## cubic TaCo<sub>7</sub> (Fm-3m), V<sub>Co</sub> (q = 0) (next to 12 Co), 32-atom cell
r²SCAN+rVV10 results
density of states within about 0.4 eV of the Fermi energy: 0.690 states/eV per atom
degree of spin polarisation around E<sub>F</sub>: -74.35 %
maximum local spin moment: 2.082 Bohr magnetons

## TiSn3S6Te2 (P3m1)
r²SCAN+D3(BJ) results
remark: doubtful
density of states within about 0.4 eV of the Fermi energy: 0.257 states/eV per atom

## tetragonal Sc<sub>4</sub>Ge<sub>2</sub>O (I4/mmm), Al<sub>Ge</sub>, 1 in 10
r2SCAN results
density of states within about 0.4 eV of the Fermi energy: 0.745 states/eV per atom

## Ti2IrNiCu2Al2 (P-4m2), Zn substituting for Cu (site 1 of 2), 1 in 8
PBEsol results
density of states within about 0.4 eV of the Fermi energy: 0.547 states/eV per atom

## monoclinic Mo<sub>3</sub>WSb<sub>6</sub> (Cm)
SOGGA results
density of states within about 0.4 eV of the Fermi energy: 0.485 states/eV per atom
energy relative to the composition-weighted average of Mo<sub>2</sub>Sb<sub>3</sub> and W<sub>2</sub>Sb<sub>3</sub> in their C2/m forms: 0.389 meV/atom

## tetragonal BaLaMn<sub>2</sub>S<sub>5</sub> (P4/mmm), V<sub>La</sub> (q = 0), 36-atom cell
r²SCAN+rVV10 results
remark: not the ground state
density of states within about 0.4 eV of the Fermi energy: 0.262 states/eV per atom
degree of spin polarisation around E<sub>F</sub>: 72.97 %
total magnetization of the cell: 33.12 Bohr magnetons
maximum local spin moment: 3.891 Bohr magnetons

## cubic Ca<sub>8</sub>PN<sub>4</sub> (F-43m), C<sub>N</sub>, 6.25% C
r²SCAN+rVV10 results
remark: doubtful: the average over energy may be far from the value at the Fermi level itself, and can even change the other way
density of states within about 0.4 eV of the Fermi energy: 0.245 states/eV per atom

## tetragonal Ba₂AuTe₂F₂ (P-4m2)
LDA results
density of states within about 0.4 eV of the Fermi energy: 0.444 states/eV per atom